DFT results

crystal & functional & remark & metal work function after separation from the dielectric [eV] & work of separation W_sep without relaxation [J/m^2] \\
\hline
amorphous zirconia–Sc₃Zn interface & DFT (r2SCAN) & a learned potential made the glass & 3.15 & 4.74 \\